amorphous HfO$_{2}$ with 6.7 OH/nm², reaction O-H* + Hf(NMe2)4 → O-Hf(NMe2)3* + HNMe2 (Hf(NMe2)4 = tetrakis(dimethylamido)hafnium) at a full inhibitor layer of FC6H4NH2 (bound by FC6H4NH2 + OH* → C6H5NF* + H2O; 3.3 per nm²), 1.19 nm² surface unit cell / ωB97M-V//r2SCAN+rVV10 (remark: not checked against measurements; a surface atom is drawn up, over an unknown barrier; from a constrained structure, not a true saddle; one patch of a glass that a learned potential made; the inhibitors move aside, over an unknown barrier) / energy of the transition state with respect to the separated reactants: -0.08 eV / energy barrier with respect to the adsorbed state: 0.86 eV / ΔE$_{TS}$ = E$_{TS}$(with inhibitor) − E$_{TS}$(without inhibitor), best site on each surface: 2.05 eV
clean Cu(111) surface, reaction Ru(EtCp)2 → Ru(EtCp)* + EtCp* (Ru(EtCp)2 = bis(ethylcyclopentadienyl)ruthenium) at a full inhibitor layer of 1,2,4-triazole (bound by triazole → C2H2N3* + ½ H2; 5.4 per nm²), 1.48 nm² surface unit cell / optB88-vdW//r2SCAN+rVV10 (remark: not checked against measurements; a lower path may exist; from a constrained structure, not a true saddle; the inhibitors move aside, over an unknown barrier) / energy of the transition state with respect to the separated reactants: 4.92 eV / energy barrier with respect to the adsorbed state: 6.01 eV